Simulation summary

| compound | space group | system | functional | remark | result |
|---|---|---|---|---|---|
| InGaAl₂Sb₄ | Amm2 | - | PBEsol+D3(BJ) | doubtful: it includes the strain energy of another functional's geometry | formation energy -0.02 eV/atom |
| Ga₂AlAs₃ | I4̄m2 | under an applied pressure of 1 GPa | PBEsol | doubtful: two programs disagree under PBEsol | lattice thermal conductivity along the c axis at 300 K 26.07 W/(m K) |
| InB3N2As2 | P3m1 | - | r2SCAN-L | - | formation energy 0.12 eV/atom |
| GdSnN | P4/nmm | under an applied pressure of 1 GPa | MACE-MPA-0 (machine-learned potential) | without LO-TO splitting | highest zone-center phonon 489 cm-1 |